Within r²SCAN+rVV10, MoO2Cl2 adsorbed on a full inhibitor layer of trimethoxy(propyl)silane (bound by Si(nPr)(OMe)3 + H* → SiC5H13O2* + CH4O; 2.8 per nm²) on amorphous SiO2 surface bearing 4.1 OH groups per nm² (A = 1.45 nm² per cell) (remark: one patch of a glass that a learned potential made; the slab has a lower form) is found to have a shortest distance from the molecule's Mo to an inhibitor's O of 3.37 Å, a height of the precursor's Mo relative to the undisturbed layer's topmost non-H atom of 1.4 Å and a net Bader charge on the adsorbed molecule of -0.01 e.